Calculated properties

Within mBJ, A-type Lu2O3 [P-3m1] is found to have a hole mass (harmonic mean over directions) of 1.024 m_e.
A sheet of GaSe (two layers, turned 180°, Se over Se) was studied in LDA (VWN), where its computed band gap equals 1.47 eV.
Ga2NP [P3m1] was studied in revPBE, where its density of states within about 0.4 eV of the Fermi level equals 0.071 states/eV per atom.
alpha-ThSi2-type LaSi2 [I41/amd] was studied in GGA-PBE, where its formation energy equals -0.67 eV/atom. Measurements on LaSi2 (I41/amd) find a formation enthalpy of -44.4 kcal/mol (298 K).
A two-dimensional (2D) nanosheet of BeSiCS (bilayer, 0° twist, S atop Be) was studied in PBE+D3(BJ), where its lattice constant a equals 3.216 Å, its mean distance to the nearest neighbour equals 1.890 Å, its height between the outermost atoms equals 8.886 Å and its spacing of the two layers' centres equals 5.739 Å.
YScAlN3 [P2/c] (2:2 superlattice) was studied in GGA-PBEsol, where its density equals 4.960 g/cm³, its mean distance to the nearest neighbour equals 2.170 Å, its lattice constant a equals 7.753 Å, its lattice constant b equals 6.338 Å, its lattice constant c equals 5.529 Å and its β of the conventional cell equals 90.45 °.
Within r²SCAN, Ga4PAsBiSb [Cm] (2:2 superlattice) is found to have a formation energy of -0.22 eV/atom.
Within GGA-PBE, Mg2RbAgF6 [P4/mmm] (2 + 2 superlattice) is found to have a volume of 13.3 Å³/atom.